Computed values

Formula	Symmetry	Case	Functional	Remark	γ<sub>surf</sub> [J m⁻²]
monoclinic Ba<sub>4</sub>Ag<sub>2</sub>N	P2<sub>1</sub>/m, no. 11	(010) surface plane, 7.7 Å thick	MS-PBEl	doubtful: it includes the strain energy of another functional's geometry	0.18
α-quartz GeO2	P3121	(10-11) surface, 13.8 Å film	DFT-r2SCAN	-	1.53
hexagonal YH<sub>3</sub>O<sub>3</sub>	-	(0001) surface plane, 8.7 Å thick	DFT-PBEsol	-	0.70
orthorhombic Be<sub>2</sub>CdSe<sub>3</sub>	Fdd2, no. 43	(010) surface plane, 11.6 Å thick	PET-OMAD-S+D3(BJ) (machine-learned potential)	-	0.72
Cu2SiSe3	Cc	(010) surface, 17.4 Å film	PET-OMat-S (machine-learned potential)	-	0.27
tetragonal Hf<sub>2</sub>Pd<sub>3</sub>Ag	P4mm, no. 99	(110) surface plane, 7.3 Å thick	PET-OMat-S (machine-learned potential)	-	1.43
Mn4GaC2As	P-6m2	(11-20) surface, 7.3 Å film	DFT (LDA)	doubtful: it includes the strain energy of another functional's geometry	2.32
orthorhombic La<sub>2</sub>Rh<sub>2</sub>Au	Cmmm, no. 65	(110) surface plane, 3.8 Å thick	r²SCAN+SOC	doubtful: it includes the strain energy of another functional's geometry	1.06